First-principles data

| Formula | Space group | System | Method | Remark | Result |
|---|---|---|---|---|---|
| Ge (Fd-3m) with Ti on 3.12% of the Ge sites (1.4×10²¹ cm⁻³) | - | periodic array of neutral dopants, at the undoped r2SCAN lattice, no spin-orbit coupling, conduction band edge taken at L | LAK on r²SCAN geometries | not checked against measurements | number of itinerant carriers in the host bands per dopant 0.00 |
| gaseous Y(OMe) | - | name: methoxoyttrium | binary-encounter-Bethe (BEB) theory on G0W0 levels//ωB97X-D3(BJ) | not checked against measurements | peak value of the total electron ionisation cross-section Q_ion 11.4 Å²; position of the maximum in the electron ionisation cross-section 57 eV |
| interstitial H near the interface of Al2O3 on cation-terminated In0.5Ga0.5As(001) | - | 0.4 Å into the amorphous Al2O3 from interface 1, the upper cation-terminated (001) face of In0.5Ga0.5As against Al2O3, bonded to 1 O at charge +1, bonded to 1 In at charge -1, Fermi level at the VBM of In0.5Ga0.5As, against H2 molecules | HSE06 | one site in one model; the H stays a proton, with its electrons on the stack's own atoms; a charge may be bound only by the small cell; not checked against measurements | formation energy for a defect charge of 0 0.78 eV |
| single Sc atom on free-standing monolayer 1H-WS2 with one S of the top layer substituted by O | - | at the site where it settles coming from above, 81 atoms per repeat unit of the sheet | HSE06+rVV10 on r²SCAN+rVV10 geometries | - | top filled electronic level, measured from the vacuum level on the side where the atom sits -4.08 eV; E_LUMO − E_vac (atom side) -3.40 eV |
| m-HfO2 | - | nitrogen-lithium pair (N_O–Li_i), charge -1, spin 1/2, on the O site with 4 Hf at a mean 2.20 Å, about C1 symmetry, nucleus: O with 4 Hf at 2.10 to 2.27 Å, 2.22 Å from the atom with the most spin | DD-PBE0 on HSE06 geometries | this charge is never the stable one; the sign means little, as η is near 1 | quadrupolar coupling constant χ of oxygen-17 -0.41 MHz |
| CoSi2(111) without adsorbates, its outer trilayer consisting of one Co plane between two Si planes | - | surface Co atom (bonded to 7 Si, and to Cl of the adsorbate; 0.5 Å below the adsorbate-free surface's top heavy atom) beside reacted GaCl3 (split into Cl2Ga (on Co and Si) and Cl (on Co and Si)), θ = 0.91 nm⁻² | r²SCAN+rVV10 | other products may be lower | minimum bond distance r_min(Co–Si) 2.27 Å; length of the longest cobalt–silicon bond 2.37 Å; d(Co–Cl_ads) 2.40 Å |
| InAlP2 | P-4m2 | Fe on In's site, in the growth that favours it most, with chemical potentials relative to the elements of -0.14 eV for Fe and 0 eV for In | r²SCAN with HSE06 band edges | the defect may not keep this charge in a larger cell; not checked against measurements | charge-state +1 formation energy (E_F at the VB maximum) 1.53 eV |
| pristine palladium (111) substrate | - | C atom (bonded to 2 H, C and S) of intact adsorbed EtSH, θ = 0.95 nm⁻² | r²SCAN ΔSCF on r²SCAN+rVV10 geometries | not checked against measurements | core-level C 1s binding-energy shift (relative to C bonded to 2 H, C and S in gaseous EtSH, after adding the adsorbate-free surface's work function) -1.28 eV; initial-state part of the C 1s shift (relative to C bonded to 2 H, C and S in gaseous EtSH, after adding the adsorbate-free surface's work function) 1.52 eV; final-state (screening) part of the C 1s shift (relative to C bonded to 2 H, C and S in gaseous EtSH, after adding the adsorbate-free surface's work function) -2.80 eV |